Within r2SCAN ΔSCF on r2SCAN+rVV10 geometries, a C atom (bonded to H and 2 O) of intact adsorbed HCOOH on bare Pt(111) (coverage 0.94 per nm²) is found to have a C 1s core-level binding energy relative to EF (calibrated against one experimental peak) of 287.60 eV. Within HSE06 ΔSCF on r2SCAN+rVV10 geometries, a C atom (in CH3; bonded to 3 H, and to Si of the surface; one of 2 alike) of reacted AlMe3 (split into CH3Al (on N) and 2 × CH3 (on Si)) on clean β-Si₃N₄(101̄0) surface (coverage 0.76 per nm²) (remark: its lab check passed, but had no case like this; other products may be lower) is found to have a C 1s BE (vs. E_vac of the adsorbate-free surface, one-point calibration to experiment) of 290.16 eV. Within RPBE ΔSCF on r2SCAN+rVV10 geometries, a C atom (bonded to H, 2 C and Ru, and to Co of the surface) of intact adsorbed RuCp2 on bare Co(0001) (coverage 1.19 per nm²) (remark: its lab check passed, but had no case like this; partly dissociated, with a bond stretched by over 18%; at best metastable, as a reacted form is lower) is found to have a C 1s core-level binding energy relative to EF (calibrated against one experimental peak) of 284.21 eV. Within PBEsol ΔSCF on r2SCAN+rVV10 geometries, a C atom (bonded to H, N and C, and to Pd of the surface; one of 2 alike) of intact adsorbed pyridine on Pd(111) (clean surface) (coverage 0.95 per nm²) (remark: its lab check passed, but had no case like this) is found to have a C 1s core-level binding energy relative to EF (calibrated against one experimental peak) of 284.87 eV. Within r2SCAN ΔSCF on r2SCAN+rVV10 geometries, a C atom (bonded to 3 H and C; one of 6 alike) of intact adsorbed W(NtBu)2(NMe2)2 on amorphous Al₂O₃ surface at a coverage of 7.2 OH per nm² (coverage 0.45 per nm²) (remark: its lab check passed, but had no case like this; one small patch, and a learned potential made the glass; the surface is metastable, as it has a lower form; at best metastable, as a reacted form is lower) is found to have a C 1s BE (vs. E_vac of the adsorbate-free surface, one-point calibration to experiment) of 289.90 eV. Within RPBE ΔSCF on r2SCAN+rVV10 geometries, a C atom (bonded to 3 H and N; C-N 1.44 Å; one of 4 alike) of intact adsorbed Sn(NMe2)4 on W(110) (clean surface) (coverage 0.88 per nm²) (remark: its lab check passed, but had no case like this; at best metastable, as a reacted form is lower) is found to have a C 1s core-level binding energy relative to EF (calibrated against one experimental peak) of 285.06 eV. Within PBEsol ΔSCF on r2SCAN+rVV10 geometries, a C atom (in CO; bonded to O, and to 4 Ta of the surface) of the adsorbed product of the step Mo(CO)6 → Mo(CO)5* + CO* on Ta(110) (clean surface) (coverage 0.81 per nm²) (remark: its lab check passed, but had no case like this; the product may have lower forms) is found to have a C 1s core-level binding energy relative to EF (calibrated against one experimental peak) of 284.37 eV. A surface C atom (bonded to 3 H, and to F of the adsorbate; 2.6 Å above the adsorbate-free surface's top heavy atom) beside reacted F2 (split into CH3F (with CH3 from the slab, with no bond to the surface) and F (on Si)) on CH₃–Si(111) with 100% coverage of the atop sites (coverage 0.87 per nm²) was studied in PBEsol ΔSCF on r2SCAN+rVV10 geometries (remark: other products may be lower), where its C 1s BE (vs. E_vac of the adsorbate-free surface, one-point calibration to experiment) equals 291.81 eV. A C atom (bonded to 3 H and C; one of 9 alike) of intact adsorbed Ta(NtBu)(NEt2)3 on bare, unpassivated NiSi(010) (space group No. 62, Pnma setting, b shortest) (coverage 0.44 per nm²) was studied in RPBE ΔSCF on r2SCAN+rVV10 geometries (remark: its lab check passed, but had no case like this; the thin slab distorts; the surface is metastable, as it has a lower form), where its C 1s core-level binding energy relative to EF (calibrated against one experimental peak) equals 285.64 eV. A C atom (bonded to 3 H and N; one of 4 alike) of intact adsorbed SiMe2(NMe2)2 on fluorinated monoclinic HfO₂(001) surface with 7.6 bridging F atoms per nm² (coverage 0.95 per nm²) was studied in HSE06 ΔSCF on r2SCAN+rVV10 geometries (remark: its lab check passed, but had no case like this; one of several forms of this termination; the surface is metastable, as it has a lower form), where its C 1s BE (vs. E_vac of the adsorbate-free surface, one-point calibration to experiment) equals 291.34 eV. A C atom (in C3H8N; bonded to 3 H and N) of reacted Hf(NEtMe)4 (split into C9H24HfN3 (on Al and N) and C3H8N (on Al)) on bare AlN (101̄0) substrate (coverage 0.59 per nm²) was studied in r2SCAN ΔSCF on r2SCAN+rVV10 geometries (remark: its lab check passed, but had no case like this; other products may be lower), where its C 1s BE (vs. E_vac of the adsorbate-free surface, one-point calibration to experiment) equals 290.32 eV. Within RPBE ΔSCF on r2SCAN+rVV10 geometries, a C atom (in C4H10AlO; bonded to 3 H and C; one of 2 alike) of the adsorbed product of the step AlMe2(OiPr) → AlMe(OiPr)* + Me* on Ir(111) (clean surface) (coverage 0.98 per nm²) (remark: its lab check passed, but had no case like this; the product may have lower forms) is found to have a C 1s core-level binding energy relative to EF (calibrated against one experimental peak) of 284.25 eV.